clean (110) surface of InAs, reaction Ga(C2H5)3(g) → Ga(C2H5)2* + C2H5* (dissociative adsorption; Ga(C2H5)2 goes to the As atom and C2H5 to the In atom) at two bonded surface atoms (bare In and bare As), 1.57 nm² supercell by r2SCAN+rVV10 -> Bader charge of the reacting As atom at the transition state -0.90 e, Bader charge of the reacting In atom at the transition state 0.88 e, Bader charge of the reacting Ga atom at the transition state 1.18 e, Bader charge of the reacting C atom at the transition state -0.42 e
OH-terminated m-ZrO2(001) (7.5 bridging OH nm⁻²), adsorbed product of the step O-H* + AlMe2Cl → O-AlMeCl* + CH4, adsorbed at an areal density of 0.93/nm² by r2SCAN on r2SCAN+rVV10 geometries (remark: the product may have lower forms) -> shift of the vacuum level by the adsorbate (relative to the adsorbate-free surface) 0.44 eV
wurtzite Al0.67Sc0.33N with 2.08% Mg and 2.08% Si on the cation sublattice, zero pressure, one Al30Sc16SiMgN48 SQS, single-domain state by HSE06 hybrid DFT (remark: not checked against measurements) -> piezoelectric constant e33 2.51 C/m², piezoelectric constant e31 -0.71 C/m², piezoelectric constant e15 -0.24 C/m², piezoelectric constant e31,f of a clamped film -2.32 C/m²
the reaction MoH2Cp2* → MoH2(cyclo[CCHCHCHCH])(Cp)* + H* on Mo(321) precovered with 10.8 H per nm², 1.67 nm² cell by r2SCAN+rVV10//rev-vdW-DF2 (remark: the same calculation in rev-vdW-DF2 missed its lab check on clean surfaces' barriers) -> energy of the transition state relative to the gas-phase reactant -3.13 eV, energy of the transition state less that on the clean surface, both relative to the gas 1.50 eV
reaction Hf(CpH)(NH2)Cl* → Hf(NH2)Cl* + CpH* on Hf/N-terminated HfN(100) by rev-vdW-DF2 (remark: this method puts whole depositions too far uphill) -> reaction energy (each species adsorbed separately) 0.50 eV
pristine Co(0001) slab, band of the symmetric Co-O stretch of O bonded to three Co and Mo (mixed with the Mo-O stretch of O bonded to three Co and Mo; one mode per cell) at the reacting site after the step MoOCl4 → MoOCl3* + Cl*, 0.8 nm² surface cell by DFT (PBEsol) (remark: not checked against measurements; the product may have lower forms) -> infrared intensity (per cell, field normal to the surface) 0.5 km/mol
cleavage of the Ge–H bond in the GeH(SiH3)2–H cluster model of SiGe by NH2O⁻ in aqueous solution, direct mechanism with no adduct intermediate, 3 additional explicit waters, etchant concentration 1 mol/L by LC-ωPBE-D3(BJ)/SMD//B3LYP-D4 (remark: this method missed its lab check; ωB97M-V's barriers for Ge and SiGe are far above those from measured etch rates) -> Gibbs energy barrier at 25 °C (largest rise from the reactants or any minimum reached first) 129.3 kJ/mol, log10 of the Eyring rate per bond in s⁻¹ (25 °C, 1 mol/L of etchant) -9.9
the aqueous cleavage of the Si-O bond of SiH(GeH3)2-OH (a cluster model of SiGe) by water, 3 further explicit waters, in pure water, associative path by ωB97M-V/SMD//B3LYP-D4 (remark: this method missed its lab check; the change with temperature is unreliable) -> Gibbs energy barrier at 80 °C (largest rise from the reactants or any minimum reached first) 99.4 kJ/mol, log10 of the Eyring rate per bond in s⁻¹ (80 °C, in pure water) -1.8, Gibbs energy barrier at 160 °C (largest rise from the reactants or any minimum reached first) 113.1 kJ/mol, log10 of the Eyring rate per bond in s⁻¹ (160 °C, in pure water) -0.7
diamond cubic Si (Fd-3m), As on Si's site next to As on Si's site, net spin 1 μB at charge +1 and 0 μB at charge 0 by r2SCAN meta-GGA (remark: it has rearranged away from the named sites; the pair isn't bound at some charges; one vibration describes it poorly; such values missed their lab check) -> Huang Rhys factor (charge +1, from the geometry of charge 0) 48, effective phonon energy (charge +1, along the +1/0 configuration coordinate) 14 meV, Huang Rhys factor (charge 0, from the geometry of charge +1) 1.6, effective phonon energy (charge 0, along the +1/0 configuration coordinate) 9 meV
amorphous HfO2 with a surface fluorine density of 6.7 nm⁻², Ti atom (bonded to 4 Cl, and to O and F of the surface) of intact adsorbed TiCl4, adsorbed at an areal density of 0.84/nm² by PBEsol ΔSCF on r2SCAN+rVV10 geometries (remark: not checked against measurements; one small patch, and a learned potential made the glass; the surface is metastable, as it has a lower form; a bond of the surface opens; less sure, as electrons probably drifted into a level that the hole pulls down; less sure for a transition metal in a compound) -> core-level Ti 2p3/2 binding-energy shift (relative to Ti bonded to 4 Cl in gaseous TiCl4) -1.39 eV
clean β-Ga2O3(010) surface, surface Ga atom (bonded to 3 O, and to Cl of the adsorbate; 0.1 Å below the adsorbate-free surface's top heavy atom; one of 4 alike) beside reacted SiCl4 (split into Cl2Si (on O) and 2 × Cl (on Ga)), adsorbed at an areal density of 0.73/nm² by PBEsol ΔSCF on r2SCAN+rVV10 geometries (remark: its lab check passed, but had no case like this; the surface is metastable, as it has a lower form; other products may be lower) -> core-level Ga 2p3/2 binding-energy shift (relative to the substrate's own line) 0.42 eV
a-La2O3/a-SiO2 interface with a nearby oxygen vacancy, d = 0.5 Å from interface 1 into a-La2O3, first shell 2 La / 1 Si by r2SCAN meta-GGA (remark: one site in one model; a nearby site is lower; a lower state of another sort isn't counted; not converged with the cell's size; a lower structure may be missing; the same calculation in HSE06 missed its lab check) -> effective correlation energy U (charge +1) 1.20 eV
O2(ad) on a Ru(10-15) slab preloaded with 1.8 acac ligands per nm², 1.69 nm² cell, acac: acetylacetonate by rev-vdW-DF2 (remark: an adsorbed state may be short-lived; only a state on top of the layer, and a chemisorbed one may have been missed; it may split as it lands) -> net Bader charge on the adsorbate -0.16 e, work function change on adsorption 0.42 eV, highest harmonic wavenumber of the adsorbate 1386 cm-1
rutile TiO2 (P42/mnm), Mn on Ti's site, charge -1, spin 2, about D2h symmetry, nucleus: O with 3 Ti at 1.95 Å, 4.55 Å from the atom with the most spin, mean of 2 alike by HSE06 hybrid DFT -> principal ¹⁷O hyperfine value (smallest in size) 0.02 MHz, principal ¹⁷O hyperfine value (middle in size) -0.05 MHz, principal ¹⁷O hyperfine value (largest in size) -0.57 MHz, core-polarization part of the isotropic ¹⁷O hyperfine coupling -0.02 MHz
AlN(10-10) with one OH on each surface Al atom and one H on each surface N atom, Al atom (bonded to 3 C, and to O of the surface) of intact adsorbed AlMe3, adsorbed at an areal density of 1.08/nm² by r2SCAN+rVV10 (remark: the surface is metastable, as it has a lower form) -> shortest bond length Al-C 1.97 Å, longest bond length Al-C 2.01 Å, bond length Al-O (to the surface) 1.91 Å, height above the adsorbate-free surface's top heavy atom 1.8 Å
C on Si's site near the interface of pseudomorphic Si0.75Ge0.25 on Si(001), 2.0 Å into the Si from interface 1, at a site bonded to 4 Si, Fermi level at the VBM of Si0.75Ge0.25, against graphite and Si by HISS (remark: one site in one model; not checked against measurements) -> formation energy (charge 0) 1.80 eV
Pt (Fm-3m), Zn_Pt at the 1/2⟨110⟩ edge dislocation, b = 1/2⟨110⟩, line direction ⟨112⟩, slip plane (111), defect spacing of 9.6 Å along the line by r2SCAN on PBEsol geometries (remark: this method missed its lab check in other metals) -> binding energy to the dislocation (positive if they attract) 0.02 eV
amorphous In-Ga-Zn-O (In:Ga:Zn = 1:4:1), 48 Ga atoms, quenched structure 6, no defects by LAK on r2SCAN geometries (remark: such values missed their lab check; a learned potential made the glass) -> mean size of the quadrupole coupling C_Q of ⁷¹Ga (over all) 16.2 MHz, mean size of the quadrupole coupling C_Q of ⁷¹Ga (over the 36 bonded to 4 O) 16.4 MHz, mean size of the quadrupole coupling C_Q of ⁷¹Ga (over the 11 bonded to 5 O) 15.2 MHz
(101) face of α-cristobalite (SiO2) bearing 4.9 single silanols (≡Si–OH) per square nanometre, reaction In-O-H* + Ti(OMe)4 → In-O-Ti(OMe)3* + MeOH (next cycle's ligand exchange; following O-H* + InMe3 → O-InMe2* + CH4 and then O-InMe2* + H2O → O-InMe(OH)* + CH4 and then O-InMe(OH)* + H2O → O-In(OH)2* + CH4; the grafted In is bonded to one O and one OH of the surface), cell area 1.63 nm² by transition-state theory on RPBE//r2SCAN+rVV10 (remark: r2SCAN+rVV10 missed its lab check on barriers; the starting surface has a lower form) -> log10 of the rate constant of crossing the barrier in s⁻¹ (from the adsorbed state, 100 °C) 3.4, log10 of the rate constant of crossing the barrier in s⁻¹ (from the adsorbed state, 200 °C) 5.5, log10 of the rate constant of crossing the barrier in s⁻¹ (from the adsorbed state, 300 °C) 6.8, log10 of the rate constant of crossing the barrier in s⁻¹ (from the adsorbed state, 400 °C) 7.8
Hf-O bond breaking in the cluster Hf(OH)3-OTi(OH)3, modelling doped or mixed HfO2, by HF2⁻ in aqueous solution, microsolvated by 3 extra waters, 1 mol/L etchant, metal binds the entering ligand first by PBE0-D3(BJ)/SMD//B3LYP-D4 (remark: this method missed its lab check; includes the metal's uptake of water; the metal may hold too few waters; forms with a further bridge, which can be much lower, were left out) -> Gibbs energy of the reactant complex relative to the separated reactants (25 °C) -49.4 kJ/mol, Gibbs energy of the first transition state relative to the separated reactants (Hf-F forms, 25 °C) 0.7 kJ/mol, Gibbs energy of the third transition state relative to the separated reactants (2 H transfers, 25 °C) -56.2 kJ/mol
the aqueous cleavage of the In-As bond of InCl2(H2O)-AsH2 (a cluster model of InAs) by OH⁻, 3 further explicit waters, etchant at 1 mol/L, hydrolysis by PBE0-D3(BJ)/SMD//B3LYP-D4 (remark: this method missed its lab check; in ωB97M-V/SMD it lies below a neighboring minimum, so is no barrier from that side; includes the metal's uptake of water; the metal may hold too few waters) -> Gibbs energy of the second transition state relative to the separated reactants (In-As breaks, 25 °C) 25.1 kJ/mol
Ge(110), with one F on each top Ge atom, etch step (*Ge)(*GeF)2GeF + H2O(g) → (*Ge)(*GeF)GeF(OH) + *GeHF (H2O breaking the Ge-Ge chain bond), 1.36 nm² cell by RPBE//r2SCAN+rVV10 (remark: not checked against measurements) -> adsorption energy before reaction (negative if bound) -0.11 eV, reaction energy (from the separated reactants to the product) 1.28 eV
amorphous indium gallium zinc oxide (In:Ga:Zn = 5:1:3 in atomic ratio) with interstitial hydrogen, averaged over samples by r2SCAN + transition-state theory (remark: a learned potential made the glass; the activation energy is too high, to judge by measurements) -> log10 of the defect's diffusivity in cm²/s (charge +1, at 100 °C) -18.8, log10 of the defect's diffusivity in cm²/s (charge +1, at 200 °C) -15.1, log10 of the defect's diffusivity in cm²/s (charge +1, at 300 °C) -12.7
gas-phase dissociative ionization e⁻ + GaMe2(hmds) → GaMe(hmds) + CH3⁺ + 2 e⁻, hmds: bis(trimethylsilyl)amido by B2GP-PLYP-D3(BJ)//ωB97X-D3(BJ) (remark: not checked against measurements) -> thermochemical threshold energy at 0 K 12.95 eV
gas-phase ion-pair formation e⁻ + W(CO)5(NMe3) → W(CO)5⁻ + NMe3⁺ + e⁻ by PBE0-D3(BJ)//ωB97X-D3(BJ) (remark: not checked against measurements) -> thermochemical threshold energy at 0 K 6.83 eV
amorphous In-Ga-Zn oxide (In:Ga:Zn = 2:3:1), O atom (neighbours Ga at 1.90 Å (which has 6 O), Ga at 1.93 Å (5 O), In at 2.10 Å (6 O)), defect-free, quenched sample 2, 1 eV broadening, energy scale calibrated to ZnO's measured peak by LAK with a full core hole on r2SCAN geometries (remark: not checked against measurements; a learned potential made the glass) -> peak cross-section of the O K-edge absorption (1st of 3 peaks) 0.96 Mb, peak cross-section of the O K-edge absorption (2nd of 3 peaks) 0.80 Mb, peak cross-section of the O K-edge absorption (3rd of 3 peaks) 0.87 Mb
pristine W(110) slab, band of the antisymmetric C-H stretch of CH2 bonded to C and Ru (2 modes per cell) at the reacting site after the step Ru(dmbd)(CO)3 → Ru(dmbd)(CO)2* + CO* (dmbd = 2,3-dimethylbutadiene), 1.1 nm² surface cell by DFT (PBEsol) (remark: not checked against measurements; the product may have lower forms) -> infrared intensity (per cell, field normal to the surface) 0.3 km/mol
inward diffusion of H at the Al-terminated θ-CuAl2(001) surface, 1.4 H atoms/nm², from its most stable site on the surface to that up to 2.15 Å deep by rev-vdW-DF2 (remark: not checked against measurements) -> overall barrier (without zero-point energy) 0.83 eV, zero-point correction to the barrier -0.03 eV
oxygen-deficient Y-doped rutile TiO2 (2 Ti-site Y and 1 O vacancy in 8 f.u.), coherent (110) epitaxy on RuO2, most stable of the configurations tested, Cm, axes in the ideal rutile setting with a ≤ b by DFT-LDA (remark: not checked against measurements; the rutile cell may be better seen as another phase, as it has trigonal-prismatic sites; the rutile cell is partly reconstructed; for one orientation of the dopants; the film keeps a shear from its dopants' order) -> lattice constant a 4.538 Å, lattice constant b 4.816 Å, lattice constant c 3.083 Å
Al(CH3)2Cl(ad) → Al(CH3)2(ad) + Cl(ad) on NiAl(110) (Al/Ni-terminated) with dmap precoverage 2.4 nm⁻², 1.64 nm² cell, dmap: 1-dimethylamino-2-propoxide by harmonic transition-state theory on optB88-vdW//rev-vdW-DF2 (remark: the same calculation in rev-vdW-DF2 missed its lab check on clean surfaces' barriers; the layer has a lower arrangement that the search missed; may be too fast, as any rise to the separated fragments isn't counted) -> log10 of the forward rate constant in s⁻¹ (200 °C) 9.8, log10 of the forward rate constant in s⁻¹ (300 °C) 10.3, log10 of the forward rate constant in s⁻¹ (400 °C) 10.7
polar Pca2₁ phase of Hf0.5Zr0.5O2 with 6.25 cat.% Mg and 6.25 cat.% W, unstressed, a single quasi-random Hf14Zr14Mg2W2O64 supercell, uniform P reversal in which polar and spacer layers trade places by DFT (PBEsol) (remark: the same calculation in r2SCAN+rVV10 missed its lab check; another path to the same state is lower; real films switch at far lower fields) -> intrinsic coercive field from the path's steepest slope (forward) 12.5 MV/cm, intrinsic coercive field from the path's steepest slope (backward) 11.8 MV/cm
a single Ir adatom on Ag(110) by r2SCAN+rVV10 (remark: the adatom is metastable, as it's lower once it enters or rearranges the surface; functionals disagree on its spin) -> distance to the nearest Ag atom (at its lowest site) 2.61 Å, height above the clean surface's outermost atom (at its lowest site) 1.08 Å, Bader charge (at its lowest site) -0.38 e, magnitude of its Hirshfeld spin moment (at its lowest site) 1.05 μB